Computed values

[optB88-vdW] Ge3SeS5 in C2: me* = 0.41 mₑ
[r2SCAN+D3(BJ)] WMoS2Te2 in Cm: me* = 0.56 mₑ
[GLLB-SC] PbSnSTe in R3m: me* = 0.16 mₑ
[LDA] WMoS3Se in Cm, 2D sheet, 1L: me* = 0.41 mₑ